Simulation summary

According to HSE06, CuAu2Fe (space group P4/mmm, tetragonal) has a magnetic moment of 0.83 μB/atom.

According to LDA, AlPtFeMn (space group F-43m, cubic) has a magnetic moment of 1.01 μB/atom.

According to vdW-DF-cx, NiCo3AgNb (space group R3m, rhombohedral) (-0.75% biaxial strain in the (0001) plane) has a magnetic moment of 0.44 μB/atom.

According to PBEsol+SOC, Al2GaFe3 (space group P4/mmm, tetragonal) (-1.2% biaxial strain in the (001) plane) has a magnetic moment of 0.34 μB/atom.

At the HSE06 level, Zn2BeMnO4 (space group I-42m, tetragonal) (-2.4% uniaxial strain along [110], other dimensions held) shows a magnetic moment of 0.62 μB/atom.

At the v2-sregTM level, AlNi2Pd (space group P4/mmm, tetragonal) (at 2.5 GPa) shows a magnetic moment of 0.19 μB/atom.

According to HSE06, Ir2VTaO8 (space group Immm, orthorhombic) (+0.5% biaxial strain in the (001) plane) has a magnetic moment of 0.00 μB/atom.

According to vdW-DF2, orthorhombic CuGeO3 (+0.5% biaxial strain in the (001) plane) (remark: not the ground state) has a magnetic moment of 0.02 μB/atom.

According to PBEsol, MoFr2OI5 (space group I4mm, tetragonal) (-1.5% uniaxial strain along [110]) (remark: not the ground state) has a magnetic moment of 0.11 μB/atom.

According to BEEF-vdW, Ni2SrK2S4 (space group C2/m, monoclinic) has a magnetic moment of 0.30 μB/atom.

At the AM05 level, Cu3Ni2Zn (space group P6/mmm, hexagonal) (on the lattice of MgNi2Cu3) shows a magnetic moment of 0.00 μB/atom.

According to r2SCAN, Co3ZrB (space group Pm-3m, cubic) (on the lattice of ZrRh3B) has a magnetic moment of 0.75 μB/atom.